| Formula | Space group | Functional | Lowest optical-branch frequency at the BZ center (negative for an imaginary mode) [cm⁻¹] |
|---|---|---|---|
| NiPd | P-6m2, no. 187 | PET-OMat-S (machine-learned potential) | 112.8 |